[HSE06 ΔSCF on r²SCAN geometries] InGaZnO4 in the amorphous phase, Zn atom (neighbours O at 1.91, 1.94 and 1.98 Å; H at 1.71 Å; nearest metal Zn at 2.87 Å; 1.71 Å from the defect) at interstitial H (charge -1; as H on metal; nearest metals Zn at 1.7 Å, In at 1.9 Å, Zn at 2.7 Å, In at 2.9 Å and Ga at 3.3 Å) (remark: not checked against measurements; a learned potential made the glass; usually not the lowest form at this charge; includes a lasting rearrangement of the glass; without the cell's charged background, about 0.2 eV higher per unit of positive charge): core-level Zn 2p binding-energy shift (relative to its element's mean in the defect-free film) = 0.15 eV